Simulation summary

Calculations on initially unpassivated GaN(10-10) with fluorine adsorbed to an areal density of 8.1 atoms/nm² (0.99 nm² cell) with r²SCAN+rVV10 (remark: a rebuilt layer, which a real surface needn't reach) yield an energy of the highest occupied electronic state in the slab's upper half, with the vacuum level at zero of -7.28 eV and a lowest empty level of the top half of the slab, measured from vacuum of -4.60 eV.